DFT results

Calculations on Rb4Al3InGa2 (Imm2) with PET-OMat-S (machine-learned potential) yield an aggregate shear-wave velocity VS of 1.921 km/s and a Debye temperature from elastic wave velocities of 197.0 K.
Calculations on the (11-20) AgCsTeCl6 surface (P312, no. 149) (6.9 Å thick) with HISS yield a calculated lowest direct bandgap of 3.839 eV.
Calculations on indium replacing tantalum (site 1 of 2) in 6R-tantalum(IV) sulfide (on 1 of 8 sublattice sites) with r2SCAN+rVV10 yield an a of 3.398 angstrom, a length of lattice vector c of 35.86 angstrom, an average of the 6 shortest interatomic distances from the doping site of 2.552 angstrom and a per-atom volume change ΔV/V0 of 2.973 %.
With DFT-r2SCAN, we obtain for InScTe2 (R3m, no. 160) a mean atomic volume of 31.2 Å³/atom.
With HSEsol, we obtain for the (110) ZnCaBaAs2 surface (Cmc2_1, no. 36) (4.2 Å thick) (remark: doubtful: it includes the strain energy of another functional's geometry) a specific surface energy of 0.73 J/m².
Calculations on carbon replacing nitrogen (site 3 of 6) in CrTiZr4N6 (P3m1, no. 156) (on 1 of 24 sublattice sites) with DFT-PBEsol yield a DOS within ~0.4 eV of EF of 0.322 states/eV per atom, a DOS spin polarization near EF of -10.10 %, a total spin moment ms of the cell of 7.928 μ_B and a maximum local spin moment of 1.869 μ_B.
With r2SCAN+D3(BJ), we obtain for a neutral Hf interstitial in CuInHf2O6 (R3) (70-atom cell) a maximum change in position of a host atom of 2.011 angstrom.
Calculations on the (010) NiPt2Ti3Ge3 surface (Imm2, no. 44) (12.3 Å thick) with DFT-r2SCAN yield a work function φ of 4.26 eV.